DFT results

K2TaSbO6 in P4/mmm, +3% uniaxial strain along [110] / r2SCAN / energy relative to the unstrained structure 10.04 meV atom⁻¹ / uniaxial stress (tension positive) 8.702 GPa
Al2AsP in P-4m2, -1% uniaxial strain along [110] / r2SCAN / energy relative to the unstrained structure 0.597 meV atom⁻¹ / uniaxial stress (tension positive) -0.849 GPa